DFT results

At the DFT (PBEsol) level, CuGaS2 (P63/mmc) shows a C13 of 49.28 GPa, a C33 of 294.4 GPa, a C44 of 4.01 GPa and a Poisson's ratio (Voigt–Reuss–Hill average) of 0.381.
At the DFT (PBE) level, tetragonal ordered Cd0.2Zn0.8S (I-4m2) shows a C13 of 52.02 GPa, a C33 of 82.66 GPa, a C44 of 31.88 GPa, a Poisson's ratio (Voigt–Reuss–Hill average) of 0.331, a longitudinal sound velocity v_l (polycrystalline) of 4.799 km/s and a transverse sound velocity v_t of the polycrystalline aggregate of 2.410 km/s.
According to PBE+D3(BJ), trigonal ordered In0.25Ga0.75Se0.75S0.25 (P3m1) has a C13 of 11.64 GPa, a C33 of 35.38 GPa and a C44 of 9.77 GPa.
According to r²SCAN+rVV10, β-indium monoselenide has a C13 of 11.93 GPa, a C33 of 34.79 GPa and a C44 of 8.97 GPa.
At the DFT (PBE) level, tetragonal zirconium niobium carbide (ZrNbC2) (P4/mmm) shows a C13 of 108.0 GPa, a C33 of 584.0 GPa, a C44 of 171.3 GPa, a Poisson's ratio (Voigt–Reuss–Hill average) of 0.206, a longitudinal sound velocity v_l (polycrystalline) of 8.476 km/s and a transverse sound velocity v_t of the polycrystalline aggregate of 5.160 km/s.
According to r²SCAN+rVV10, LiNbO3-type magnesium metasilicate has a C13 of 123.1 GPa, a C33 of 413.1 GPa, a C44 of 148.8 GPa, a Poisson's ratio (Voigt–Reuss–Hill average) of 0.237, a longitudinal sound velocity v_l (polycrystalline) of 10.70 km/s and a transverse sound velocity v_t of the polycrystalline aggregate of 6.283 km/s. In the lab, MgSiO3 (bridgmanite, Pnma) shows a longitudinal speed of sound of 10.94 km/s. In the lab, MgSiO3 (orthorhombic) shows a Poisson's ratio of 0.216 (single crystal, 298 K, Hill average from single-crystal elastic constants, Brillouin scattering). In the lab, MgSiO3 (perovskite, Pnma) shows a transverse speed of sound of 6.69 km/s (298 K, isotropic average).
At the r2SCAN meta-GGA level, tetragonal ordered TiPtSi0.5Ge0.5 (P-4m2) shows a C13 of 140.9 GPa, a C33 of 238.0 GPa, a C44 of 94.24 GPa, a Poisson's ratio (Voigt–Reuss–Hill average) of 0.317, a longitudinal sound velocity v_l (polycrystalline) of 5.343 km/s and a transverse sound velocity v_t of the polycrystalline aggregate of 2.767 km/s.
According to DFT (PBEsol), trigonal zinc silicon nitride (ZnSiN2) (P3m1) has a C13 of 91.19 GPa, a C33 of 396.9 GPa, a C44 of 71.71 GPa, a Poisson's ratio (Voigt–Reuss–Hill average) of 0.282, a longitudinal sound velocity v_l (polycrystalline) of 7.976 km/s and a transverse sound velocity v_t of the polycrystalline aggregate of 4.394 km/s.
According to DFT-LDA, hexagonal yttrium monotelluride (YTe) (P-6m2) has a C13 of 51.20 GPa, a C33 of 154.0 GPa and a C44 of 65.48 GPa.
At the PBE+D3(BJ) level, trigonal ordered PbBr0.5I1.5 (P3m1) shows a C13 of 9.44 GPa, a C33 of 18.22 GPa, a C44 of 6.25 GPa and a Poisson's ratio (Voigt–Reuss–Hill average) of 0.299.
According to DFT (PBE), Mg2TiSiO6 (R3) has a C13 of 77.97 GPa, a C33 of 282.0 GPa, a C44 of 79.85 GPa, a Poisson's ratio (Voigt–Reuss–Hill average) of 0.268, a longitudinal sound velocity v_l (polycrystalline) of 8.942 km/s and a transverse sound velocity v_t of the polycrystalline aggregate of 5.032 km/s.
At the r2SCAN meta-GGA level, tetragonal ordered AlP0.25As0.75 (P-4m2) shows a C13 of 58.71 GPa, a C33 of 121.5 GPa, a C44 of 59.79 GPa, a Poisson's ratio (Voigt–Reuss–Hill average) of 0.257, a hardness (Vickers, empirical estimate) of 6.999 GPa and a longitudinal sound velocity v_l (polycrystalline) of 6.472 km/s.